Cr2Os in Fd-3m was studied in DFT-PBEsol, where its lowest optical phonon at the zone centre (negative if imaginary) equals 144.9 cm⁻¹.